Task: estimate the r2SCAN+rVV10 result for SbTe<sub>3</sub> (Pmmm, no. 47).
Answer: Sb 5s contribution to N(E<sub>F</sub>) in states per eV per Sb atom 0.061, Sb 5p contribution to N(E<sub>F</sub>) in states per eV per Sb atom 0.35, Te 5s contribution to N(E<sub>F</sub>) in states per eV per Te atom 0.031 and Te 5p contribution to N(E<sub>F</sub>) in states per eV per Te atom 0.56

Q: What does DFT-r2SCAN give for InGa<sub>7</sub>N<sub>8</sub> (Cm, no. 8)?
A: The per-atom electron population of the occupied In(5s) states is 0.7, the In 5s-band center vs. VBM (occupied states) is -5.96 eV, the per-atom electron population of the occupied In(5p) states is 1.0, the In 5p-band center vs. VBM (occupied states) is -3.10 eV, the per-atom electron population of the occupied Ga(4s) states is 0.8 and the Ga 4s-band center vs. VBM (occupied states) is -7.24 eV.

Task: estimate the DFT-r2SCAN result for Zr<sub>2</sub>TiNiPd<sub>3</sub>As<sub>4</sub> (Pm, no. 6).
Answer: per-atom electron population of the occupied Pd(4d) states 9.2, palladium 4d band centre (filled states only, Fermi level at zero) -3.76 eV, per-atom electron population of the occupied As(4s) states 1.6, arsenic 4s band centre (filled states only, Fermi level at zero) -12.12 eV, per-atom electron population of the occupied As(4p) states 3.8 and arsenic 4p band centre (filled states only, Fermi level at zero) -4.19 eV

Task: estimate the DFT-r2SCAN result for Mg2HfAu3 (P4/mmm).
Answer: product of resistivity and electron mean free path along the least favourable axis 20.6 ×10⁻¹⁶ Ω m²